3C-SiC (F4̄3m), F dopant on a C site (F(C)), 3C polytype, charge +2, spin 1/2, about C3v symmetry, nucleus: C with 4 Si at 1.87 to 1.89 Å, 4.53 Å from the atom with the most spin, mean of 3 alike by DFT-HSE06 (remark: probably depends on the cell's size) -> smallest-magnitude principal component of the carbon-13 HFC tensor 16.1 MHz, ¹³C hyperfine principal value A2 (intermediate in magnitude) 16.1 MHz, A(¹³C) principal value (largest in magnitude) 16.8 MHz, core polarisation term of the ¹³C isotropic HFCC 0.22 MHz